{"formula": "non-crystalline HfO2 with 6.7 surface OH groups per square nanometer", "case": "reaction O-H* + HfCp2Me2 → O-Hf(C5H5)Me2* + CpH (HfCp2Me2 = bis(cyclopentadienyl)dimethylhafnium) at a full inhibitor layer of acetic acid (bound by AcOH + OH* → C2H3O2* + H2O; 6.7 per nm²), less one molecule per cell,, 1.19 nm² slab cell, gas phase at 10 Pa", "xc": "transition-state theory on r²SCAN+rVV10", "remark": "not checked against measurements; a surface atom is drawn up, over an unknown barrier; from a constrained structure, not a true saddle; one patch of a glass that a learned potential made; with estimated vibrations", "log10 of the net turnover frequency in s⁻¹ at 150 °C, neglecting competing reactions": -24.1, "log10 of the net turnover frequency in s⁻¹ at 250 °C, neglecting competing reactions": -20.0, "log10 of the net turnover frequency in s⁻¹ at 350 °C, neglecting competing reactions": -17.2}
{"formula": "clean W(110)", "case": "reaction [S]* + Mo(NMe2)4 → NMe2* + [S]Mo(NMe2)3* (Mo(NMe2)4 = tetrakis(dimethylamido)molybdenum) at a full inhibitor layer of butanethiol (bound by BuSH → C4H9* + S* + ½ H2; 2.7 per nm²), less one molecule per cell,, 1.48 nm² slab cell, gas phase at 10 Pa", "xc": "transition-state theory on rev-vdW-DF2//r²SCAN+rVV10", "remark": "not checked against measurements; from a constrained structure, not a true saddle; its electronic state is in doubt; the product can fall back, so it assumes a further step that takes 1 s; the top may be a constrained point on the way into the layer; with estimated vibrations", "log10 of the net turnover frequency in s⁻¹ at 150 °C, neglecting competing reactions": -8.3, "log10 of the net turnover frequency in s⁻¹ at 250 °C, neglecting competing reactions": -10.2, "log10 of the net turnover frequency in s⁻¹ at 350 °C, neglecting competing reactions": -11.4}
{"formula": "clean TiN(100) surface", "case": "reaction [C6H18NSi2]* + Ru(EtCp)2 → EtCp* + [C6H18NSi2]Ru(EtCp)* (Ru(EtCp)2 = bis(ethylcyclopentadienyl)ruthenium) at a full inhibitor layer of hexamethyldisilazane (bound by SiMe3(NHSiMe3) → Si2C6H18N* + ½ H2; 1.7 per nm²), less one molecule per cell,, 1.78 nm² slab cell, gas phase at 10 Pa", "xc": "transition-state theory on rev-vdW-DF2//r²SCAN+rVV10", "remark": "not checked against measurements; from a constrained structure, not a true saddle; its electronic state is in doubt; the final products' energy is unknown; with estimated vibrations", "log10 of the net turnover frequency in s⁻¹ at 150 °C, neglecting competing reactions": -28.0, "log10 of the net turnover frequency in s⁻¹ at 250 °C, neglecting competing reactions": -22.8, "log10 of the net turnover frequency in s⁻¹ at 350 °C, neglecting competing reactions": -19.3}
{"formula": "amorphous Si3N4 surface with 4.3 NH2 nm⁻² and 4.3 NH nm⁻²", "case": "reaction N-H* + Ru(EtCp)(NC4H4) → N-Ru(EtCp)* + pyrrole (Ru(EtCp)(NC4H4) = (ethylcyclopentadienyl)(pyrrolyl)ruthenium) at a full inhibitor layer of acetylacetone (enol) (bound by Hacac + NH2* → C5H7O2* + NH3; 3.4 per nm²), 1.16 nm² slab cell, gas phase at 10 Pa", "xc": "transition-state theory on optB88-vdW//r²SCAN+rVV10", "remark": "not checked against measurements; from a constrained structure, not a true saddle; its edge-sharing tetrahedra may be unusually reactive; one patch of a glass that a learned potential made; the final products' energy is unknown; the slab has a lower form; with estimated vibrations", "log10 of the net turnover frequency in s⁻¹ at 150 °C, neglecting competing reactions": -60.6, "log10 of the net turnover frequency in s⁻¹ at 250 °C, neglecting competing reactions": -49.4, "log10 of the net turnover frequency in s⁻¹ at 350 °C, neglecting competing reactions": -41.7}
{"formula": "clean Cu(111)", "case": "reaction Hf(NMe2)4 → Hf(NMe2)3* + NMe2* (Hf(NMe2)4 = tetrakis(dimethylamido)hafnium) at a full inhibitor layer of butylamine (bound by BuNH2 → C4H10N* + ½ H2; 6.1 per nm²), 1.48 nm² slab cell, gas phase at 10 Pa", "xc": "transition-state theory on r²SCAN+rVV10", "remark": "not checked against measurements; a surface atom is drawn up, over an unknown barrier; from a constrained structure, not a true saddle; its electronic state is in doubt; the final products' energy is unknown; with estimated vibrations", "log10 of the net turnover frequency in s⁻¹ at 150 °C, neglecting competing reactions": -48.7, "log10 of the net turnover frequency in s⁻¹ at 250 °C, neglecting competing reactions": -40.4, "log10 of the net turnover frequency in s⁻¹ at 350 °C, neglecting competing reactions": -34.8}
{"formula": "amorphous Al2O3 with 7.2 OH per nm²", "case": "reaction [C3H4F3S]* + MoO2Cl2 → Cl* + [C3H4F3S]MoO2Cl at a full inhibitor layer of CF3C2H4SH (bound by CF3C2H4SH + OH* → C3H4SF3* + H2O; 2.7 per nm²), 1.11 nm² cell, gas at 10 Pa", "xc": "transition-state theory on HSE06-D3(BJ)//r²SCAN+rVV10", "remark": "not checked against measurements; no saddle was found; one patch of a glass that a learned potential made; the products lie above the transition state; the slab has a lower form; with estimated vibrations", "log10 of the net turnover frequency in s⁻¹ at 250 °C, neglecting competing reactions": 4.2, "log10 of the net turnover frequency in s⁻¹ at 400 °C, neglecting competing reactions": 4.2, "log10 of the net turnover frequency in s⁻¹ at 550 °C, neglecting competing reactions": 4.1}
{"formula": "non-crystalline SiO2 with 4.1 surface OH groups per square nanometer", "case": "reaction O-H* + SiH2I2 → O-SiH2I* + HI, 1.45 nm² slab cell, gas phase at 10 Pa", "xc": "transition-state theory on HSE06-D3(BJ)//r²SCAN+rVV10", "remark": "r2SCAN+rVV10 missed its lab check on sticking probabilities; one patch of a glass that a learned potential made; the slab has a lower form", "log10 of the net turnover frequency in s⁻¹ at 150 °C, neglecting competing reactions": -2.8, "log10 of the net turnover frequency in s⁻¹ at 250 °C, neglecting competing reactions": -2.5, "log10 of the net turnover frequency in s⁻¹ at 350 °C, neglecting competing reactions": -2.3, "log10 of the net turnover frequency in s⁻¹ at 450 °C, neglecting competing reactions": -2.1}
{"formula": "clean Ru(0001)", "case": "reaction Ru(EtCp)2 → C14H17Ru* + H* (by C-H scission; Ru(EtCp)2 = bis(ethylcyclopentadienyl)ruthenium) at a full inhibitor layer of acetylacetone (enol) (bound by Hacac → C5H7O2* + ½ H2; 2.5 per nm²), less one molecule per cell,, 1.57 nm² slab cell, gas phase at 10 Pa", "xc": "transition-state theory on rev-vdW-DF2//r²SCAN+rVV10", "remark": "not checked against measurements; assumes that the H is carried off; with estimated vibrations", "log10 of the net turnover frequency in s⁻¹ at 150 °C, neglecting competing reactions": 2.9, "log10 of the net turnover frequency in s⁻¹ at 250 °C, neglecting competing reactions": 2.0, "log10 of the net turnover frequency in s⁻¹ at 350 °C, neglecting competing reactions": 1.5}
{"formula": "bare Mo(110)", "case": "reaction Hf(NO3)4 → HfN4O12* (scission of its N-O bond), 1.12 nm² cell, gas at 10 Pa", "xc": "transition-state theory on r²SCAN+rVV10", "remark": "this method missed its lab check on sticking probabilities; a lower, reacted state exists; an upper limit; no saddle was found; other bonds change too", "log10 of the net turnover frequency in s⁻¹ at 150 °C, neglecting competing reactions": 4.1, "log10 of the net turnover frequency in s⁻¹ at 250 °C, neglecting competing reactions": 4.0, "log10 of the net turnover frequency in s⁻¹ at 350 °C, neglecting competing reactions": 4.0, "log10 of the net turnover frequency in s⁻¹ at 450 °C, neglecting competing reactions": 4.0}
{"formula": "OH-terminated a-MoO3 (4.1 OH/nm²) as a model for molybdenum native oxide", "case": "reaction O-H* + HfCl4 → O-HfCl3* + HCl at a full inhibitor layer of aniline (bound by aniline + OH* → C6H6N* + H2O; 2.7 per nm²), less one molecule per cell,, 1.46 nm² slab cell, gas phase at 10 Pa", "xc": "transition-state theory on r²SCAN+rVV10", "remark": "not checked against measurements; a structure isn't fully relaxed; from a constrained structure, not a true saddle; one patch of a glass that a learned potential made; with estimated vibrations", "log10 of the net turnover frequency in s⁻¹ at 150 °C, neglecting competing reactions": 4.2, "log10 of the net turnover frequency in s⁻¹ at 250 °C, neglecting competing reactions": 4.1, "log10 of the net turnover frequency in s⁻¹ at 350 °C, neglecting competing reactions": 4.1}